Simulation summary

the reaction MoCl5* → MoCl4* + Cl* on Mo(321) precovered with 16.2 B per nm², 1.11 nm² cell by rev-vdW-DF2 (remark: the search may have missed a lower arrangement of the layer) -> Mo-Cl bond length in the transition state (breaking bond) 3.38 Å, rigid-slab imaginary frequency at the first-order saddle point, given as a positive number 45 1/cm, Bader charge on the adsorbate in the transition state (net) -1.33 e, E_ZPE(TS) − E_ZPE(IS) -0.01 eV